Formula; Space group; System; observed; Functional; Remark; Result
Cd2 Mg1 O5 Zn2; I4̄m2; -0.8% biaxial strain in the (001) plane; -; HSE06; -; "theoretical direct gap Eg,dir 1.913 eV; 50th-percentile optical transition energy 8.591 eV"
La4 O8 Pt1; Cmmm; at 1.5 GPa; -; HSE06; -; theoretical direct gap Eg,dir 3.535 eV
In1 Si1 Te3; P3̄1m; -0.5% biaxial strain in the (0001) plane; -; HSE06+D3; -; "theoretical direct gap Eg,dir 1.311 eV; elastic strain energy 0.495 meV atom⁻¹; average in-plane stress (σxx + σyy)/2 (tensile > 0) -0.502 GPa"
H1 K1 P1; P1; -3% uniaxial strain along [100]; -; CAM-B3LYP; -; theoretical direct gap Eg,dir 5.452 eV
BeHgZn2Te2Se2; P1; -; -; DD-RSH-CAM; -; theoretical direct gap Eg,dir 2.158 eV
Hf1 Pt2 S8 Sn1; P2/m; -1% biaxial strain in the (001) plane; -; HSE06; -; theoretical direct gap Eg,dir 1.623 eV
Cd1 O7 Si2 Zr1; C2; -; -; HSE06; -; "theoretical direct gap Eg,dir 5.652 eV; harmonic average of the effective mass of holes over crystal directions 1.961 m_0"
As2O3; R3m; -; As2O3 (monoclinic, P21/c): band gap 4.0 eV; LDA; -; theoretical direct gap Eg,dir 3.191 eV
Cd2 In1 Li1 Se4; I4̄2m; -3% biaxial strain in the (001) plane; -; HSE06; -; "theoretical direct gap Eg,dir 2.027 eV; harmonic average of the effective mass of holes over crystal directions 0.369 m_0; elastic strain energy 6.779 meV atom⁻¹; average in-plane stress (σxx + σyy)/2 (tensile > 0) -1.325 GPa"
As1 Bi3 S3 Te3; Pm; -; -; HSE06; -; theoretical direct gap Eg,dir 0.875 eV
hexagonal MoSi₂; -; +3% uniaxial strain along [0001]; -; PBEsol; doubtful: the gap is so narrow that the bands may be crossed or inverted; theoretical direct gap Eg,dir 0.616 eV
cubic GeTe; Fm-3m; at 2 GPa; -; HSE06; doubtful; theoretical direct gap Eg,dir 0.309 eV